optB86b-vdW on r²SCAN geometries run on ScAl (Pm-3m), dissolved Au, rich limits set by the pure elements or spontaneous vacancies, ignoring other compounds (remark: the same calculation in r2SCAN missed its lab check; this route is in doubt) finished: equilibrium Ea for Sc-vacancy-assisted diffusion from the ground-state site, Sc-rich = 3.92 eV, equilibrium activation energy Q for diffusion via Al vacancies in the Sc-rich limit, measured from its lowest-energy site = 2.82 eV, equilibrium activation energy Q for diffusion via Sc vacancies in the Al-rich limit, measured from its lowest-energy site = 1.26 eV, equilibrium Ea for Al-vacancy-assisted diffusion from the ground-state site, Al-rich = 3.97 eV